DFT results

Within HSE06, a V_Ti center in tetragonal TiSrO₃ (charge -1, spin 1/2, about C1 symmetry, nucleus: Sr with 12 O at 2.49 to 2.90 Å, 2.49 Å from the atom with the most spin) (remark: this charge is never the stable one; the state is in doubt; some of the distortion may be the host's own; the isotropic part lacks core polarization) is found to have a principal HFCC A(⁸⁷Sr), smallest in magnitude of -0.21 MHz, an intermediate-magnitude principal value of the ⁸⁷Sr hyperfine tensor of 0.76 MHz and a principal HFCC A(⁸⁷Sr), greatest in magnitude of 0.81 MHz.